DFT results

Within r2SCAN+D3(BJ)+SOC, Rb2BaThSe4 (P2/m, #10) is found to have a volume of 35 A^3/atom.